We ran r2SCAN (CP2K, relaxed, arrangements: 3, test path: True) on an atom of arsenic migrating across linkage 5 (Si²⁺-O-Si⁴⁺, bond angle of 130 degrees) at the +0.4%-strained model A interface between Si(111) and SiO$_2$ and found that its migration barrier is 0.9 eV.
We ran r2SCAN (VASP, on a learned potential's structure) on the interfacial P diffusion step in Si(110)/SiO$_2$ (model E, entry 30, path Si⁰→Si²⁺→O, r(Si-Si) = 2.35 Å, θ(Si-O-Si) = 138°, strain = +2.0%) and found that its migration barrier is 1.38 eV.
We ran r2SCAN (CP2K, on a learned potential's structure) on Si hopping along O-Si⁴⁺-O at a Si(110)/SiO2 interface, model D (around 28: Si-O-Si 158° and 135°) and found that its migration barrier is 0.71 eV.
When Ge hopping along Al(for Si⁰)-Si³⁺-O at a Si(110)/SiO2 interface, model E (entry 54: Si-Si 2.30 Å, Si-O-Si 146°) is calculated with r2SCAN (VASP, on a learned potential's structure, mesh: 2, spin orbit: False), the migration barrier is 4.06 eV.
We ran HSE06 (VASP, on a learned potential's structure, mesh: 2) on arsenic migration at a rough Si(001)/SiO$_2$ interface via the Si²⁺–NH–Si⁴⁺ path, with NH substituted for O (across 6, ∠Si–O–Si = 132°) and found that its migration barrier is 1.78 eV.
We ran r2SCAN (VASP, on a learned potential's structure, mesh: 2) on Si hopping along Al(for Si⁰)-Si¹⁺-O at a Si(110)/SiO2 interface, model E (entry 58: Si-Si 2.35 Å, Si-O-Si 147°) and found that its migration barrier is 1.45 eV.
We ran HSE06 on the Si⁰→Si¹⁺→O diffusion step of boron at the (110)-oriented Si/SiO$_2$ boundary (interface model B, entry no. 29, Si–Si = 2.41 Å, Si–O–Si = 133°) and found that its migration barrier is 0.38 eV.
When F jumping along the 132° Si(II)–O–Si(III) linkage (no. 4) in Si(110)/SiO$_2$ interface model C with total charge -1 is calculated with PET-MAD (a learned potential), the migration barrier is 2.06 eV.